{"formula": "Cr2Mn3Ni9P7", "sg": "P-6", "xc": "r2SCAN", "remark": "the magnetic order is undecided", "net magnetic moment μ [Bohr magnetons per atom]": 0.5}
{"formula": "Lu5Sc2Ir2S2", "sg": "#44", "xc": "PBE", "net magnetic moment μ [Bohr magnetons per atom]": 0.0}
{"formula": "ZnMn2(BO3)2", "sg": "#18", "xc": "r2SCAN", "net magnetic moment μ [Bohr magnetons per atom]": 0.0}
{"formula": "Li7CuO3(O2)4", "sg": "#8", "xc": "PBE", "net magnetic moment μ [Bohr magnetons per atom]": 0.0}
{"formula": "MnFe2VO6", "sg": "R3", "xc": "r2SCAN", "net magnetic moment μ [Bohr magnetons per atom]": 0.1}
{"formula": "HfNb2Si", "sg": "I-4", "xc": "r2SCAN", "net magnetic moment μ [Bohr magnetons per atom]": 0.0}
{"formula": "HfPt2ZnSb2", "sg": "I-42d", "xc": "r2SCAN", "net magnetic moment μ [Bohr magnetons per atom]": 0.0}
{"formula": "AcMnO3", "sg": "#74", "xc": "r2SCAN", "net magnetic moment μ [Bohr magnetons per atom]": 0.8}